Calculations on the rhombohedral RbHoO2(0001)/chalcopyrite MgGeP2(100) heterointerface, coincidence cell 2 with r2SCAN+rVV10 with HSE06 band edges (remark: 4f levels left out) yield a ΔEv (RbHoO2 relative to MgGeP2) of 0.159 eV and a ΔEc (RbHoO2 relative to MgGeP2) of 3.14 eV.
Calculations on Fm-3m RbF(100) on P4mm BaTiO3(100) with r2SCAN+rVV10 with HSE06 band edges yield a ΔEv (RbF relative to BaTiO3) of -2.60 eV and a ΔEc (RbF relative to BaTiO3) of 1.86 eV.
Calculations on the cubic Ca3SnO(110)/rock-salt LiI(110) heterointerface, coincidence cell 2 with r2SCAN+rVV10 with HSE06 band edges yield a ΔEv (Ca3SnO relative to LiI) of 4.73 eV and a ΔEc (Ca3SnO relative to LiI) of 0.00486 eV.
Calculations on the tetragonal AuI(001)/tetragonal CuInSe2(110) heterointerface with r2SCAN+rVV10 with HSE06 band edges yield a ΔEv (AuI relative to CuInSe2) of 0.236 eV and a ΔEc (AuI relative to CuInSe2) of 1.60 eV.
Calculations on the orthorhombic SrGd2O4(001)/orthorhombic ScAlN2(010) [wurtzite (10-10)] heterointerface with r2SCAN+rVV10 with HSE06 band edges (remark: 4f levels left out) yield a ΔEv (SrGd2O4 relative to ScAlN2) of -2.09 eV and a ΔEc (SrGd2O4 relative to ScAlN2) of -1.21 eV.
Calculations on Pnma Ca2SiO4(010) on C2/c Nb2O5(100) with r2SCAN+rVV10 with HSE06 band edges yield a ΔEv (Ca2SiO4 relative to Nb2O5) of 0.616 eV and a ΔEc (Ca2SiO4 relative to Nb2O5) of 2.44 eV.
With r2SCAN+rVV10 with HSE06 band edges, we obtain for the orthorhombic Rb2S5(001)/hexagonal CdS(10-10) heterointerface a ΔEv (Rb2S5 relative to CdS) of 0.255 eV and a ΔEc (Rb2S5 relative to CdS) of 0.820 eV.
With r2SCAN+rVV10 with HSE06 band edges, we obtain for R-3c AlF3(0001) on I4122 CdAs2(100) a ΔEv (AlF3 relative to CdAs2) of -7.05 eV and a ΔEc (AlF3 relative to CdAs2) of 2.79 eV.